* Ti₄Al₃ (space group No. 191): HSE12s+SOC (remark: without LO-TO splitting) highest Γ-point phonon frequency 506 1/cm
* RhAu (space group No. 123): r2SCAN meta-GGA density of electronic states g(E) within roughly 0.4 eV on either side of the Fermi level 0.989 states/eV per atom, spin polarization near the Fermi level -44.61 %, largest local magnetic moment (spin contribution) 1.051 μ_B, alloy formation energy referenced to the Fm-3m phases of gold and rhodium 211.5 meV/atom
* Ti3S4Te2 (space group P3m1): r2SCAN+D3(BJ) volume per atom 21.7 Å³ per atom
* ordered Mg₀.₇₅Cd₀.₂₅O (space group No. 47), -0.75% uniaxial strain along [100]: r2SCAN meta-GGA calculated band gap Eg 2.61 eV
* KZn₂AlS₄ (space group No. 121): r2SCAN meta-GGA (remark: doubtful: two programs disagree under PBEsol) lattice constant c 9.297 Å
* MgIr₄Zn₂Ga (space group No. 123): r2SCAN meta-GGA electron-phonon resistivity at 300 K 4.8 uOhm cm
* ZrZn2Ge (space group I4/mmm): MS-PBEl density of electronic states g(E) within roughly 0.2 eV on either side of the Fermi level 0.506 states/eV per atom, ⟨vF⟩ 4.912 10⁵ m/s
* HfPtNiIn (space group F-43m): SOGGA E_form -0.65 eV/atom
* BaPt₃Si₂ (space group No. 191): HSE06 hybrid DFT density of electronic states g(E) within roughly 0.2 eV on either side of the Fermi level 0.484 states/eV per atom
* PdPt₇Si₄ (space group No. 121): r2SCAN meta-GGA minimum optical phonon frequency ω_min at the Γ point (imaginary modes negative) 80.92 1/cm
* TiNbMoIr (space group No. 216): DFT-LDA density of electronic states g(E) within roughly 0.2 eV on either side of the Fermi level 0.421 states/eV per atom, ⟨vF⟩ 3.803 10⁵ m/s
* Sn₃S₂Se₂Te₂ (space group No. 156): r2SCAN+rVV10 density of electronic states g(E) within roughly 0.2 eV on either side of the Fermi level 0.217 states/eV per atom
* Rb₂NaInF₆ (space group No. 87), +3.6% biaxial strain in the (110) plane: BLYP+D3(BJ) volume per atom 17.7 Å³ per atom
* rutile TiO2 (space group P42/mnm): HSE06 hybrid DFT calculated band gap Eg 3.44 eV [lab value: band gap = 3.02 eV (rutile, indirect)]
* cubic antiperovskite Sr₃PbO, +2% biaxial strain in the (110) plane: PET-OMAD-S (machine-learned potential) (remark: without LO-TO splitting) highest Γ-point phonon frequency 237 1/cm
* MgLa₂ZrO₆ (space group No. 148), on the lattice of MgLa2TiO6: r2SCAN meta-GGA minimum optical phonon frequency ω_min at the Γ point (imaginary modes negative) -56.21 1/cm